Relaxed structures from a DFT study of an ordered monolayer of the phosphonic acid C6H7O3P (R-PO(OH)2 → RPO3H* + ½ H2, R = phenyl) on bare Rh(111)

They can include metastable forms, forms that only their symmetry keeps from distorting, and reference structures, such as a clean host or a free molecule. Many lattices were held, and may come from another functional. Learned potentials proposed many of the starting structures, and made any amorphous part.

A slab (12 C, 12 H, 6 O, 2 P and 28 Rh atoms), relaxed in rev-vdW-DF2 with the first 14 atoms held:
60
Lattice="-6.6964 -6.9591 0 4.0178 -2.3197 0 0 0 36" pbc="T T F"
Rh -2.678 -7.732 1
Rh -4.018 -5.413 1
Rh -1.339 -5.413 1
Rh -2.679 -3.093 1
Rh 0 -3.093 1
Rh 2.679 -3.093 1
Rh 1.339 -0.773 1
Rh -5.357 -6.186 3.187
Rh -2.678 -6.186 3.187
Rh 0 -6.186 3.187
Rh -1.339 -3.866 3.187
Rh 1.339 -3.866 3.187
Rh 0 -1.546 3.187
Rh 2.679 -1.546 3.187
Rh 0.001 -4.64 5.345
Rh -4.017 -6.956 5.377
Rh -1.342 -6.966 5.353
Rh -2.679 -4.639 5.351
Rh -1.335 -2.317 5.378
Rh 1.337 -2.317 5.373
Rh 4.012 -2.32 5.375
Rh -2.678 -7.727 7.548
Rh -1.34 -5.41 7.473
Rh -2.682 -3.116 7.536
Rh -0.01 -3.114 7.547
Rh 1.333 -0.778 7.52
Rh -4.003 -5.393 7.551
Rh 2.681 -3.091 7.556
O -2.614 -7.728 9.692
O -4.063 -5.196 9.653
O -0.019 -3.364 9.729
O 2.561 -3.018 9.668
H -1.5 -3.253 10.017
O -2.496 -2.996 10.007
H -4.193 -7.743 10.073
O -5.17 -7.453 10.14
P -5.287 -5.861 10.273
P 1.364 -3.74 10.27
H -2.071 -5.804 11.654
C -1.306 -7.796 12.025
C 1.387 -3.468 12.043
H -0.525 -0.667 12.07
H -0.718 -3.887 12.321
C -1.727 -6.515 12.414
H -4.61 -7.409 12.696
C 2.586 -3.098 12.669
C 0.222 -3.622 12.808
C -4.924 -6.405 12.994
C -1.743 -6.173 13.764
C 2.613 -2.881 14.047
H -2.104 -5.188 14.066
C 0.259 -3.414 14.186
C -4.933 -6.051 14.344
H 3.549 -2.589 14.526
C -1.33 -7.094 14.73
H -0.654 -3.518 14.777
C 1.453 -3.041 14.806
H -4.609 -6.779 15.093
H -1.346 -6.82 15.788
H 1.477 -2.87 15.886

A slab (12 C, 12 H, 6 O, 2 P and 28 Rh atoms), relaxed in rev-vdW-DF2 with the first 14 atoms held:
60
Lattice="-6.6964 -6.9591 0 4.0178 -2.3197 0 0 0 36" pbc="T T F"
Rh -2.678 -7.732 1
Rh -4.018 -5.413 1
Rh -1.339 -5.413 1
Rh -2.679 -3.093 1
Rh 0 -3.093 1
Rh 2.679 -3.093 1
Rh 1.339 -0.773 1
Rh -5.357 -6.186 3.187
Rh -2.678 -6.186 3.187
Rh 0 -6.186 3.187
Rh -1.339 -3.866 3.187
Rh 1.339 -3.866 3.187
Rh 0 -1.546 3.187
Rh 2.679 -1.546 3.187
Rh -0.004 -4.648 5.349
Rh -1.341 -2.321 5.345
Rh 1.341 -2.32 5.342
Rh -6.691 -6.955 5.378
Rh -4.018 -6.954 5.384
Rh -1.347 -6.962 5.38
Rh -2.68 -4.639 5.375
Rh -4.025 -5.416 7.538
Rh -1.34 -5.401 7.539
Rh -2.662 -3.066 7.538
Rh 0 -3.09 7.467
Rh 2.68 -3.119 7.527
Rh 1.335 -0.8 7.548
Rh -2.681 -7.735 7.573
O -2.735 -2.89 9.643
O -2.803 -7.699 9.722
O -1.301 -5.416 9.708
O 1.337 -1.095 9.725
O -3.875 -5.167 9.906
H -2.905 -5.48 9.963
O 2.887 -3.069 9.994
H -0.128 -1.002 9.995
P 0.056 -5.895 10.219
P -3.992 -8.469 10.286
H -4.749 -6.241 11.957
C 0.1 -5.708 12.002
H -1.813 -2.928 12.013
C -4.034 -8.281 12.073
H -2.005 -6.145 12.288
H -0.644 -0.998 12.505
C -4.43 -7.049 12.621
C -2.708 -3.058 12.627
C -1.059 -5.886 12.771
C 3.053 -2.363 12.925
C -4.427 -6.868 14.002
C -2.662 -2.904 14.012
C -1.007 -5.721 14.155
C 3.046 -2.176 14.308
H -4.739 -5.908 14.417
H -1.713 -2.669 14.498
H -1.919 -5.844 14.744
C -4.04 -7.91 14.848
C 0.2 -5.389 14.776
H 3.368 -2.986 14.966
H -4.043 -7.765 15.932
H 0.239 -5.262 15.862

A slab (12 C, 12 H, 6 O, 2 P and 28 Rh atoms), relaxed in rev-vdW-DF2 with the first 14 atoms held:
60
Lattice="-1.3393 6.9591 0 -5.3571 -4.6394 0 0 0 36" pbc="T T F"
Rh -5.357 -3.093 1
Rh -4.018 -0.773 1
Rh -1.339 -0.773 1
Rh -5.357 1.546 1
Rh -2.679 1.546 1
Rh -4.018 3.866 1
Rh -1.339 3.866 1
Rh -5.357 -1.546 3.187
Rh -2.679 -1.546 3.187
Rh -4.018 0.773 3.187
Rh -1.339 0.773 3.187
Rh -5.357 3.093 3.187
Rh -2.679 3.093 3.187
Rh -1.339 5.413 3.187
Rh -4.028 -2.315 5.381
Rh -5.354 0.003 5.376
Rh -2.681 -0.01 5.354
Rh -6.686 2.321 5.376
Rh -4.026 2.315 5.351
Rh -1.334 2.324 5.375
Rh -2.672 4.631 5.355
Rh -1.348 -0.781 7.505
Rh -2.682 1.55 7.49
Rh -4.006 3.864 7.496
Rh -5.37 -3.112 7.568
Rh -3.988 -0.786 7.566
Rh -5.34 1.567 7.574
Rh -1.364 3.862 7.558
O -5.376 -3.194 9.628
O -4.029 -0.744 9.706
O -5.255 1.49 9.673
O -1.271 4 9.662
H -2.643 -0.502 10.153
P -5.31 0.032 10.161
O -1.638 -0.432 10.446
H -2.002 2.873 10.369
P -1.028 1.002 10.662
O -2.285 1.956 10.759
H -4.914 3.099 11.332
C -5.388 -0.067 11.955
H -2.163 4.941 12.002
C -5.525 -3.624 12.236
H -3.284 -0.508 12.236
C -5.468 3.196 12.269
C -1.267 4.752 12.598
C -4.243 -0.323 12.723
C -0.889 1.147 13.431
H -1.973 1.29 13.402
H -3.723 3.025 13.515
C -4.809 3.152 13.496
C -1.343 4.71 13.989
C -4.326 -0.357 14.114
H -2.306 4.866 14.482
H -3.428 -0.561 14.703
C -5.552 -0.156 14.749
C -0.22 1.106 14.653
C -5.531 3.255 14.686
H -0.784 1.213 15.584
H -5.01 3.211 15.647
H -5.614 -0.183 15.84

A slab (12 C, 12 H, 6 O, 2 P and 28 Rh atoms), relaxed in rev-vdW-DF2 with the first 14 atoms held:
60
Lattice="-6.6964 -6.9591 0 4.0178 -2.3197 0 0 0 36" pbc="T T F"
Rh -2.678 -7.732 1
Rh -4.018 -5.413 1
Rh -1.339 -5.413 1
Rh -2.679 -3.093 1
Rh 0 -3.093 1
Rh 2.679 -3.093 1
Rh 1.339 -0.773 1
Rh -5.357 -6.186 3.187
Rh -2.678 -6.186 3.187
Rh 0 -6.186 3.187
Rh -1.339 -3.866 3.187
Rh 1.339 -3.866 3.187
Rh 0 -1.546 3.187
Rh 2.679 -1.546 3.187
Rh -0.001 -4.642 5.338
Rh -1.334 -2.315 5.327
Rh -2.677 -9.271 5.371
Rh -4.019 -6.952 5.397
Rh -1.338 -6.959 5.387
Rh -2.674 -4.657 5.369
Rh 1.353 -2.308 5.372
Rh -2.675 -7.725 7.528
Rh -2.66 -3.085 7.459
Rh -0.002 -3.103 7.481
Rh 2.653 -3.12 7.544
Rh -3.998 -5.401 7.594
Rh -1.316 -5.386 7.578
Rh 1.336 -0.776 7.575
O -1.015 -5.23 9.646
O -3.911 -5.239 9.671
O 2.652 -3.423 9.66
O 1.186 -0.772 9.732
H -4.008 -7.824 10.148
H -2.311 -2.453 10.181
O -3.029 -8.104 10.265
P -0.173 -0.403 10.345
P -0.085 -6.208 10.376
O -2.739 -3.152 10.756
H 0.529 -2.899 11.595
C -0.641 -6.558 12.05
H -3.939 -6.269 12.028
C -0.192 -0.902 12.061
H -1.432 -4.569 12.35
C 0.185 -2.217 12.379
C -4.383 -5.478 12.637
H -3.59 -8.29 12.82
C -1.192 -5.526 12.82
C 3.384 -2.356 13.069
C 0.129 -2.649 13.702
H 0.447 -3.663 13.949
C -4.639 -5.677 13.994
C -1.435 -5.728 14.178
C 3.314 -2.803 14.388
H -4.423 -6.645 14.451
C -0.321 -1.787 14.705
C -1.145 -6.96 14.768
H -1.867 -4.919 14.774
H 2.965 -2.125 15.17
H -0.369 -2.133 15.741
H -1.339 -7.117 15.833

A slab (12 C, 12 H, 6 O, 2 P and 32 Rh atoms), relaxed in rev-vdW-DF2 with the first 16 atoms held:
64
Lattice="-5.3571 -9.2788 0 4.0178 -2.3197 0 0 0 36" pbc="T T F"
Rh -1.339 -10.052 1
Rh -2.679 -7.732 1
Rh 0 -7.732 1
Rh -1.339 -5.413 1
Rh 1.339 -5.413 1
Rh 0 -3.093 1
Rh 2.679 -3.093 1
Rh 1.339 -0.773 1
Rh -4.018 -8.505 3.187
Rh -1.339 -8.505 3.187
Rh -2.679 -6.186 3.187
Rh 0 -6.186 3.187
Rh -1.339 -3.866 3.187
Rh 1.339 -3.866 3.187
Rh 0 -1.546 3.187
Rh 2.679 -1.546 3.187
Rh -5.352 -9.278 5.34
Rh 1.341 -2.325 5.341
Rh -2.663 -9.276 5.375
Rh -4.014 -6.963 5.367
Rh -1.336 -6.96 5.375
Rh -2.677 -4.644 5.375
Rh 0.004 -4.643 5.368
Rh -1.334 -2.336 5.374
Rh -2.668 -7.748 7.543
Rh 0.009 -7.734 7.532
Rh -1.333 -5.42 7.535
Rh 1.358 -5.413 7.541
Rh 2.687 -3.087 7.483
Rh 1.339 -0.784 7.484
Rh -1.364 -10.09 7.553
Rh 0.019 -3.053 7.553
O -1.276 -10.325 9.686
O -2.718 -7.66 9.705
O 1.254 -5.417 9.706
O 0.263 -3.013 9.685
O -0.211 -8.001 10.021
H -1.2 -7.727 10.031
O -1.215 -5.101 10.007
H -1.949 -4.383 10.026
P -4.093 -7.275 10.267
P 0.231 -4.42 10.263
C -4.054 -7.524 12.043
C 0.454 -4.329 12.041
H -1.969 -10.811 12.107
H 0.33 -2.171 12.1
H -2.103 -6.599 12.272
H 0.626 -6.481 12.274
C -1.105 -10.479 12.691
C 0.469 -3.084 12.687
C -2.938 -7.092 12.78
C 0.632 -5.51 12.78
C -1.052 -10.684 14.071
C 0.663 -3.026 14.068
C -2.891 -7.303 14.157
C 0.828 -5.443 14.159
H -1.887 -11.178 14.574
H 0.673 -2.054 14.569
H -2.014 -6.98 14.724
H 0.983 -6.364 14.728
C -3.956 -7.942 14.802
C 0.845 -4.201 14.802
H -3.914 -8.112 15.881
H 1.004 -4.151 15.882

A slab (12 C, 12 H, 6 O, 2 P and 32 Rh atoms), relaxed in rev-vdW-DF2 with the first 16 atoms held:
64
Lattice="-6.6964 2.3197 0 -1.3393 -6.9591 0 0 0 36" pbc="T T F"
Rh -4.018 -5.413 1
Rh -1.339 -5.413 1
Rh -5.357 -3.093 1
Rh -2.679 -3.093 1
Rh -6.696 -0.773 1
Rh -4.018 -0.773 1
Rh -1.339 -0.773 1
Rh -5.357 1.546 1
Rh -2.679 -6.186 3.187
Rh -6.696 -3.866 3.187
Rh -4.018 -3.866 3.187
Rh -1.339 -3.866 3.187
Rh -5.357 -1.546 3.187
Rh -2.679 -1.546 3.187
Rh -6.696 0.773 3.187
Rh -4.018 0.773 3.187
Rh -4.02 -2.326 5.337
Rh -2.684 0.001 5.346
Rh -0.002 -0.006 5.339
Rh -5.362 -4.654 5.384
Rh -2.688 -4.639 5.364
Rh -6.702 -2.317 5.351
Rh -1.345 -2.335 5.387
Rh -5.367 0.002 5.364
Rh -1.343 -5.413 7.491
Rh -5.374 -3.084 7.487
Rh -4.024 -0.775 7.484
Rh -1.357 -0.766 7.488
Rh -4.022 -5.43 7.573
Rh -2.701 -3.075 7.551
Rh -6.698 -0.783 7.586
Rh -5.376 1.566 7.55
O -3.115 -3.012 9.608
O -5.749 1.682 9.606
O -3.88 -5.483 9.717
O -6.567 -0.768 9.74
H -0.896 -4.127 10.343
P -3.083 -4.335 10.386
P -5.781 0.385 10.423
H -3.588 0.523 10.395
O -1.596 -4.818 10.622
O -4.314 -0.1 10.759
H -1.86 -1.477 11.024
H -5.441 -2.882 11.099
C -3.831 -4.033 11.985
C -5.007 -3.264 12.027
C -1.303 -1.42 11.965
C -6.607 0.704 11.981
H -2.36 -5.134 13.126
H -3.068 -1.046 13.136
C -3.27 -4.531 13.168
C -1.983 -1.175 13.157
H -4.816 0.648 13.193
C -5.9 0.781 13.189
C -5.601 -2.975 13.254
H -6.507 -2.364 13.287
C -3.877 -4.245 14.393
C -5.032 -3.46 14.437
C -1.278 -1.115 14.363
C -6.588 1.031 14.378
H -3.437 -4.628 15.317
H -1.816 -0.933 15.298
H -6.036 1.088 15.32
H -5.498 -3.228 15.398

A slab (12 C, 12 H, 6 O, 2 P and 32 Rh atoms), relaxed in rev-vdW-DF2 with the first 16 atoms held:
64
Lattice="-6.6964 2.3197 0 -1.3393 -6.9591 0 0 0 36" pbc="T T F"
Rh -4.018 -5.413 1
Rh -1.339 -5.413 1
Rh -5.357 -3.093 1
Rh -2.679 -3.093 1
Rh -6.696 -0.773 1
Rh -4.018 -0.773 1
Rh -1.339 -0.773 1
Rh -5.357 1.546 1
Rh -2.679 -6.186 3.187
Rh -6.696 -3.866 3.187
Rh -4.018 -3.866 3.187
Rh -1.339 -3.866 3.187
Rh -5.357 -1.546 3.187
Rh -2.679 -1.546 3.187
Rh -6.696 0.773 3.187
Rh -4.018 0.773 3.187
Rh -5.359 -4.641 5.349
Rh -1.342 -2.322 5.349
Rh -2.682 -4.642 5.364
Rh -6.711 -2.316 5.37
Rh -4.019 -2.319 5.353
Rh -5.361 -0.003 5.364
Rh -2.693 0.003 5.37
Rh -0.001 0.001 5.354
Rh -4.027 -5.413 7.536
Rh -5.364 -3.097 7.476
Rh -2.688 -3.085 7.534
Rh -6.707 -0.774 7.535
Rh -4.009 -0.797 7.55
Rh -1.347 -0.777 7.475
Rh -5.367 1.556 7.531
Rh -1.331 -5.435 7.553
O -1.463 -5.575 9.681
O -4.035 -5.203 9.74
O -4.145 -0.941 9.676
O -6.711 -0.558 9.723
H -5.529 -5.27 9.949
O -2.502 -3.232 9.903
O -5.18 1.413 9.882
H -1.514 -2.951 9.97
P -2.645 -4.805 10.245
P -5.321 -0.156 10.232
C -2.598 -4.937 12.034
H -3.744 -1.78 12.037
C -5.287 -0.267 12.021
H -7.139 -2.805 12.076
H -4.746 -4.787 12.301
H -6.815 1.25 12.297
C -4.406 -1.161 12.649
C -1.355 -5.07 12.675
C -3.776 -4.881 12.795
C -6.137 0.546 12.789
C -4.376 -1.236 14.043
C -1.295 -5.134 14.067
C -3.709 -4.958 14.187
C -6.1 0.464 14.181
H -3.688 -1.932 14.53
H -7.021 -2.906 14.561
C -2.47 -5.079 14.823
H -4.63 -4.929 14.774
C -5.221 -0.426 14.807
H -6.759 1.101 14.776
H -2.42 -5.133 15.913
H -5.192 -0.485 15.898

A slab (12 C, 12 H, 6 O, 2 P and 32 Rh atoms), relaxed in rev-vdW-DF2 with the first 16 atoms held:
64
Lattice="-6.6964 2.3197 0 -1.3393 -6.9591 0 0 0 36" pbc="T T F"
Rh -4.018 -5.413 1
Rh -1.339 -5.413 1
Rh -5.357 -3.093 1
Rh -2.679 -3.093 1
Rh -6.696 -0.773 1
Rh -4.018 -0.773 1
Rh -1.339 -0.773 1
Rh -5.357 1.546 1
Rh -2.679 -6.186 3.187
Rh -6.696 -3.866 3.187
Rh -4.018 -3.866 3.187
Rh -1.339 -3.866 3.187
Rh -5.357 -1.546 3.187
Rh -2.679 -1.546 3.187
Rh -6.696 0.773 3.187
Rh -4.018 0.773 3.187
Rh -6.702 -2.317 5.348
Rh -4.021 -2.325 5.339
Rh -0.003 -0.005 5.336
Rh -5.365 -4.654 5.387
Rh -2.689 -4.637 5.366
Rh -1.346 -2.334 5.384
Rh -5.367 0.001 5.365
Rh -2.685 0.004 5.352
Rh -1.348 -5.416 7.486
Rh -5.376 -3.086 7.488
Rh -4.023 -0.774 7.492
Rh -1.357 -0.764 7.484
Rh -4.022 -5.424 7.589
Rh -2.7 -3.074 7.551
Rh -6.703 -0.792 7.576
Rh -5.381 1.563 7.551
O -3.096 -2.951 9.603
O -5.813 1.638 9.605
O -3.913 -5.402 9.742
O -6.565 -0.836 9.721
P -3.123 -4.249 10.42
H -0.928 -4.107 10.388
P -5.797 0.327 10.402
H -3.614 0.541 10.383
O -1.654 -4.733 10.747
O -4.314 -0.135 10.694
H -5.892 -3.751 11.027
H -1.515 -0.592 11
C -3.944 -3.932 11.981
C -5.334 -3.715 11.968
C -1.1 -0.934 11.953
C -6.603 0.644 11.97
H -7.093 -3.334 13.145
H -2.66 -0.033 13.135
H -2.156 -4.035 13.192
C -3.238 -3.887 13.19
C -6.01 -3.48 13.163
C -1.74 -0.622 13.151
H -5.15 -0.396 13.19
C -6.073 0.189 13.185
C -3.922 -3.647 14.383
C -5.305 -3.45 14.371
C -1.2 -1.059 14.365
C -6.726 0.497 14.381
H -3.37 -3.615 15.326
H -5.84 -3.276 15.308
H -1.701 -0.809 15.303
H -6.311 0.147 15.33

A slab (6 C, 6 H, 3 O, 1 P and 20 Rh atoms), relaxed in rev-vdW-DF2 with the first 10 atoms held:
36
Lattice="-5.3571 -4.6394 0 4.0178 -2.3197 0 0 0 36" pbc="T T F"
Rh -1.339 -5.413 1
Rh -2.679 -3.093 1
Rh 0 -3.093 1
Rh 2.679 -3.093 1
Rh 1.339 -0.773 1
Rh -4.018 -3.866 3.187
Rh -1.339 -3.866 3.187
Rh 1.339 -3.866 3.187
Rh 0 -1.547 3.187
Rh 2.679 -1.547 3.187
Rh 1.335 -2.326 5.349
Rh -0.003 -0.002 5.339
Rh -2.675 -4.633 5.359
Rh 0.005 -4.636 5.371
Rh -1.341 -2.335 5.394
Rh -4.013 -5.405 7.504
Rh -1.348 -5.43 7.51
Rh 2.7 -3.07 7.504
Rh -2.676 -3.108 7.592
Rh 0.014 -3.068 7.568
O 0.373 -2.997 9.63
O -2.81 -3.127 9.733
P 0.393 -4.317 10.413
H -1.798 -4.174 10.388
O -1.078 -4.836 10.686
H -1.038 -0.94 11.002
C 1.185 -3.996 11.986
C 2.484 -3.457 11.958
H 0.136 -0.442 13.128
H -0.462 -4.654 13.221
C 0.553 -4.25 13.21
C -0.876 -0.855 13.153
C 1.222 -3.968 14.403
C 2.511 -3.431 14.375
H -0.987 -0.894 15.311
H 0.729 -4.161 15.359

A slab (6 C, 6 H, 3 O, 1 P and 20 Rh atoms), relaxed in rev-vdW-DF2 with the first 10 atoms held:
36
Lattice="-5.3571 -4.6394 0 4.0178 -2.3197 0 0 0 36" pbc="T T F"
Rh -1.339 -5.413 1
Rh -2.679 -3.093 1
Rh 0 -3.093 1
Rh 2.679 -3.093 1
Rh 1.339 -0.773 1
Rh -4.018 -3.866 3.187
Rh -1.339 -3.866 3.187
Rh 1.339 -3.866 3.187
Rh 0 -1.547 3.187
Rh 2.679 -1.547 3.187
Rh -1.339 -6.952 5.348
Rh 1.331 -2.319 5.347
Rh -2.666 -4.632 5.386
Rh 0 -4.642 5.372
Rh -1.341 -2.324 5.36
Rh 0.014 -3.069 7.549
Rh 2.685 -3.085 7.49
Rh 1.335 -0.791 7.5
Rh -1.359 -5.44 7.577
Rh -2.669 -3.092 7.553
O -1.227 -5.599 9.718
O -2.672 -2.893 9.72
O -0.181 -3.252 9.971
H -1.171 -2.983 10.012
P -0.035 -4.834 10.273
H -1.913 -6.007 12.146
C 0.008 -5.025 12.055
H 1.946 -4.07 12.258
C -1.053 -5.654 12.721
C 1.118 -4.561 12.779
C -0.997 -5.822 14.106
C 1.169 -4.74 14.16
H -1.828 -6.306 14.626
H -1.976 -2.076 14.72
C 0.112 -5.37 14.824
H 0.156 -5.51 15.906

A slab (6 C, 6 H, 3 O, 1 P and 20 Rh atoms), relaxed in rev-vdW-DF2 with the first 10 atoms held:
36
Lattice="-5.3571 -4.6394 0 4.0178 -2.3197 0 0 0 36" pbc="T T F"
Rh -1.339 -5.413 1
Rh -2.679 -3.093 1
Rh 0 -3.093 1
Rh 2.679 -3.093 1
Rh 1.339 -0.773 1
Rh -4.018 -3.866 3.187
Rh -1.339 -3.866 3.187
Rh 1.339 -3.866 3.187
Rh 0 -1.547 3.187
Rh 2.679 -1.547 3.187
Rh -0.004 -4.645 5.35
Rh -1.342 -2.322 5.339
Rh -2.68 -4.655 5.395
Rh -5.351 -4.636 5.372
Rh 1.343 -2.314 5.359
Rh -2.657 -3.07 7.505
Rh 0.006 -3.085 7.503
Rh 2.67 -3.11 7.509
Rh -1.326 -5.387 7.568
Rh 1.341 -0.789 7.594
O -0.959 -5.307 9.632
O 1.189 -0.821 9.734
P -4.942 -4.302 10.418
H 2.246 -1.832 10.414
O 2.961 -2.489 10.728
H 0.815 -4.476 11.253
C -4.084 -4.004 11.962
C -3.252 -2.88 12.071
H 0.587 -1.192 12.91
C -4.133 -4.946 13.001
C -2.479 -2.699 13.219
H -1.832 -1.821 13.296
C -3.351 -4.763 14.141
C -2.524 -3.64 14.25
H -3.38 -5.502 14.945
H -1.907 -3.505 15.141
